Simulation summary

| Formula | Space group | Method | Mass density [g/cm3] | Energy relative to competing phases [meV per atom] | Cohesive energy Ec [eV per atom] |
|---|---|---|---|---|---|
| K2SiS4 | C2 | r²SCAN | 2.00 | 23 | 3.69 |
| Cs4Zn5BeTe8 | I222 | r²SCAN | 5.05 | 5 | 2.63 |
| Be5SeS4 | I-4m2 | r²SCAN | 2.79 | 10 | 4.48 |
| triclinic MgZr7O15 | P-1, #2 | r²SCAN | 5.62 | 78 | 7.24 |